MgPbSn2Te4 (space group P2/m), Al substituting for Sn (site 1 of 2), 1 in 8 | HSE | calculated E_gap (HOMO-LUMO): 0.000 eV
rhombohedral As4 Ga3 In5 P4 (space group #160), neutral P-site vacancy (site 2 of 4), 48-atom supercell | LDA | calculated E_gap (HOMO-LUMO): 0.000 eV
tetragonal In6 N8 Si1 Zn1 (space group #111), Sn substituting for Si, 1/4 substitution | SOGGA | calculated E_gap (HOMO-LUMO): 0.000 eV
scheelite-type yttrium orthovanadate (space group #88), Fe substituting for vanadium, 1/4 substitution | GGA-PBEsol | calculated E_gap (HOMO-LUMO): 0.298 eV
orthorhombic Mg1 O3 V1 (space group #63), Mo substituting for Mg, 16.7% Mo doping | HSE | calculated E_gap (HOMO-LUMO): 1.187 eV | total spin magnetic moment of the cell: 8 Bohr magnetons | maximum atom-resolved spin moment: 1.403 Bohr magnetons
orthorhombic HfTe5 (hafnium pentatelluride) (space group #63), Sn substituting for Hf, 1/6 substitution | LDA | calculated E_gap (HOMO-LUMO): 0.000 eV
stannite Cu2ZnSiTe4 (space group #121) | vdW-DF3-opt1 | calculated E_gap (HOMO-LUMO): 0.195 eV
trigonal As1 Ga2 In1 Sb2 (space group #156), Ge substituting for Ga (site 2 of 4), 1/12 substitution | WC | calculated E_gap (HOMO-LUMO): 0.000 eV
InGa6Sb7 (space group R3m) | r²SCAN | calculated E_gap (HOMO-LUMO): 0.097 eV
tetragonal Ga2Te5 (digallium pentatelluride) (space group #87), Mo substituting for Ga, 1/8 substitution | HSE | calculated E_gap (HOMO-LUMO): 0.578 eV | total spin magnetic moment of the cell: 1 Bohr magnetons | maximum atom-resolved spin moment: 0.863 Bohr magnetons
monoclinic Cd1 Hg2 Te3 (space group #6), Au substituting for Cd (site 1 of 2), 1/4 substitution | optB88-vdW | calculated E_gap (HOMO-LUMO): 0.000 eV
orthorhombic Ca2SnO4 (calcium orthostannate) (space group #55), Au substituting for Sn, 1/4 substitution | r2SCANh | calculated E_gap (HOMO-LUMO): 1.434 eV | total spin magnetic moment of the cell: 1 Bohr magnetons | maximum atom-resolved spin moment: 0.346 Bohr magnetons